We ran HSE06 ΔSCF on r²SCAN geometries on an In atom (with a share of the trapped electrons; neighbours O at 2.11, 2.17 and 2.25 Å; nearest metal Zn at 2.56 Å; 3.93 Å from the defect) at interstitial H (charge -1; as a hydroxyl; nearest metals Ga at 2.3 Å, In at 2.4 Å, Ga at 2.4 Å, Ga at 2.6 Å and In at 3.0 Å) in amorphous InGaZnO₄ (remark: not checked against measurements; a learned potential made the glass; metals trap two of the electrons, and in HSE06 such forms are almost never as stable as charge +1; includes a lasting rearrangement of the glass; without the cell's charged background, about 0.2 eV higher per unit of positive charge) and found that its core-level In 3d binding-energy shift (relative to its element's mean in the defect-free film) is -0.46 eV.